Calculations on a (103) slab of Sc4RhIn3 (P4/mmm, no. 123) with r2SCAN yield a surface energy of 1.3 J/m2.
Calculations on InGeO3 (P-31m, no. 162) with r2SCAN yield a magnetic moment of 0.0 μB/atom.
With r2SCAN+rVV10, we obtain for Y2Sc2O (P4/mmm) a formation energy of -1.2 eV/atom.
With r2SCAN+rVV10, we obtain for a (100) slab of HfGeTe3 (Pnma, no. 62) a surface energy of 0.2 J/m2.
Calculations on CuGeSiP3 (Cm) with r2SCAN+rVV10 yield a magnetic moment of 0.0 μB/atom.
Calculations on the (100) surface of MgCdTe2 (P-4m2) with r2SCAN+rVV10 yield a semilocal electron affinity of 3.83 eV and a semilocal ionisation energy of 5.85 eV.
With r2SCAN, we obtain for the (001) surface of CaNiN (P42/mmc) (remark: on (001), with the saddle 0.36 eV below the gas) a barrier to splitting gaseous CO2 in r2SCAN of 0.00 eV.
Calculations on Cu_Zn in α-zinc pyrovanadate with the study of a defect (r2SCAN, against HSE06's band edges) yield a defect's formation energy in mid-gap, under the growth that favours it of 0.05 eV.
Calculations on a (111) slab of Ta3Co (Pm-3n, no. 223) with r2SCAN yield a surface energy of 2.8 J/m2.
With r2SCAN+rVV10, we obtain for Tl2Cu2Zr3Se8 (C2/m) a density of 6.57 g/cm³, an energy above competing phases of -4 meV/atom and a cohesive energy of 4.64 eV/atom.
Calculations on Pb_Bi in Bi14WO24 (P1, no. 1) with r2SCAN, against HSE06's band edges yield a defect's donor level, below the conduction-band bottom of 2.29 eV, a defect's deepest level, from the nearer band edge of 1.51 eV, a defect's acceptor level, above the valence-band top of 1.51 eV, a defect's classical barrier to capture of 0.78 eV and a peak energy of the acceptor's emission of 1.71 eV.
Calculations on Ca3Pd6Bi5 (Pmmn) with r2SCAN yield a density of 9.24 g/cm³, an energy above competing phases of 15 meV/atom, a cohesive energy of 3.63 eV/atom and a states at Fermi level of 0.35 per eV per atom.
With r2SCAN, we obtain for a (120) slab of orthorhombic perovskite neodymium indium oxide a surface energy of 1.4 J/m2.
Calculations on NiAsO3 (P-31m, no. 162) (element: O, face: (1 0 0)) with r2SCAN+U yield an energy of a vacancy of O in a face of 2.35 eV.
With r2SCAN, we obtain for Fe7Al (P4/mmm) a volume of 12 Å³/atom.
With HSE06, we obtain for Hg3BeSe4 (I-42m, no. 121) a volume of 26 Å³/atom.